At the RPBE//rev-vdW-DF2 level, the transfer of an acetylacetonate ligand from Ru(acac)(CO)₂* to the Ru(101̄1) surface, leaving Ru(CO)₂* (acac: acetylacetonate) shows a reaction barrier measured from the adsorbed reactant of 1.27 eV.